crystal & space group & method & result \\
\hline
Co9Cu2Pd & Immm, #71 & MACE-MPA-0 (machine-learned potential) & arithmetic mean of the Voigt and Reuss shear moduli 87.81 GPa; Young's modulus (Voigt–Reuss–Hill average) 226.6 GPa; Γ-point frequency of the computational cell's topmost phonon branch 231.0 cm⁻¹; Co3Pd–Co3Cu mixing energy (I4/mmm endmembers as reference) 5.798 meV/atom; isotropic Poisson ratio (VRH) 0.290; longitudinal sound velocity vl (polycrystalline) 5.699 km s⁻¹ \\
BiSb & R3m & r2SCAN-L & atomic volume 35 Å³ per atom \\
CaZn3O4 & P-4m2, #115 & BLYP & heat of formation -2.1 eV atom⁻¹ \\
NaScRuH6 & F-43m & TM & heat of formation -0.4 eV atom⁻¹ \\